DFT results

formula  case  theory  remark  result
Cl_i at the Si0.75Ge0.25/Si(001) heterointerface  1.69×10¹⁴ per cm²  r2SCAN  the alloy is an ordered stand-in  E(impurity at interface) − E(impurity in bulk Si) -0.06 eV; energy to transfer the dopant from the Si0.75Ge0.25 interior to the interface 0.01 eV; relative solute energy in bulk Si0.75Ge0.25 (solute in bulk Si taken as zero) -0.07 eV
S in place of Si at the interface of SiO2 on Si(001), abrupt model  0.42×10¹⁴ per cm²  r2SCAN  another sort of site lies lower; an idealized interface; this method failed its lab check  E(impurity at interface) − E(impurity in bulk Si) -0.32 eV; upward shift of the SiO2 band edges relative to silicon caused by the dopant -0.17 eV